Crystal	Symmetry	Functional	Remark	Result	expt.
LaMnSbO	P4/nmm	PBE	-	net magnetic moment μ 0.00 μ_B/atom	-
Heusler TiMnCo2	Fm-3m	r2SCAN	-	formation energy -0.38 eV per atom	-
Li2BaCl4	I422	HSE06	-	computed bandgap 6.61 eV	-
BaCaSiO4	I-4	r2SCAN	-	net magnetic moment μ 0.00 μ_B/atom	-
Mn4AsCl5	I41/amd	r2SCAN+U	-	largest atomic magnetic moment 4.48 μB; μ_0M_s 0.00 T; energy advantage of parallel spin alignment over the best alternative arrangement -34 meV per magnetic atom	-
rutile FeF2	P42/mnm	r2SCAN+U	-	MCIA on the nickel (111) substrate for mismatch up to 2% 199 Å²; epitaxial strain on Ni(111) (best simple match) 9.4 %	-
Hf2BP	P63/mmc	r2SCAN	-	net magnetic moment μ 0.00 μ_B/atom	-
MnNiZn	P4/mmm	r2SCAN	-	formation energy -0.20 eV per atom	-
CaZn(CO3)2	R-3	HSE06	-	computed bandgap 6.18 eV	-
MnBiAsO	P4/nmm	r2SCAN+rVV10	-	net magnetic moment μ 0.00 μ_B/atom	-
ZnPt(CN)4	P42/mcm	HSE06	-	computed bandgap 5.52 eV	-
BaSr2SiO5	I4/mcm	r2SCAN	-	formation energy -3.22 eV per atom	-
CrO	P4/mmm	r2SCAN	the magnetic order is undecided	net magnetic moment μ 0.00 μ_B/atom	-
YMnAsO	P4/nmm	r2SCAN+rVV10	-	cell volume per atom 16.9 Å^3/atom	-
rock-salt MnO	Fm-3m	PBE+U	-	formation energy -1.99 eV per atom	formation enthalpy = -92 kcal/mol (manganosite, 298 K)
L21 Co2MnAl	-	r2SCAN	-	crystallographic density D_x 7.31 g cm⁻³; crystal binding energy relative to isolated atoms 4.42 eV per atom; N(E_F) 0.41 per eV per atom	-